DFT results

the rubidium tin mercury telluride Rb2SnHg2Te4 [C2/m] was studied in r²SCAN, where its mean Hg-site bond distance (CN = 4) equals 2.911 Å.

Within r²SCAN, Hg3STe4Zn2 [Cm] is found to have a mean Hg-site bond distance (CN = 4) of 2.774 Å.